Computed values

monoclinic CsBeSiH5 (space group C2/m, monoclinic), Va_Si^0 center, Si-rich growth conditions
functional: r2SCANh
defect formation energy: 0.14 eV

orthorhombic Sr2Ag2SeSF2 (space group Pmma, orthorhombic)
functional: r²SCAN
electronic permittivity by r2SCAN: 4.90

CdIn2GeN4 (space group P-42m)
functional: HSE06
theoretical least direct gap: 0.84 eV
theoretical band gap with spin-orbit coupling: 0.84 eV

RbLa4InTe4 (space group P2/m), compare: mixture
functional: BEEF-vdW against the same mixture relaxed again
energy in BEEF-vdW above the mixture of its competing phases: 44 meV per atom

hexagonal CsHfReN4 (space group P6_3, hexagonal)
functional: r2SCAN+rVV10
density: 6.21 g/cm³
cohesive energy: 5.76 eV/atom

tetragonal LiMg2InTe4 (space group I-42m, tetragonal)
functional: r2SCAN+rVV10
density: 4.24 g/cm³
energy above competing phases: 3 meV/atom
cohesive energy: 3.11 eV/atom

orthorhombic NaLiZnGa2Te5 (space group P2_12_12_1, orthorhombic)
functional: HSE06
theoretical band gap: 1.85 eV

Na2Mo3O10 (space group C2/c)
functional: r²SCAN
shear modulus: 14 GPa
Young's modulus: 38 GPa